amorphous InGaZnO4 of low density (5.53 g/cm³), Ga atom (bonded to 4 O; 3.24 Å from the defect) at interstitial H (charge +1; as a hydroxyl; nearest metals Zn at 2.6 Å, In at 2.7 Å, In at 2.8 Å, Ga at 3.2 Å and Ga at 3.2 Å) | r2SCAN (remark: such values missed their lab check; a learned potential made the glass; includes a lasting rearrangement of the glass) | ⁷¹Ga quadrupolar coupling constant C_Q 19.7 MHz | electric field gradient asymmetry parameter 0.73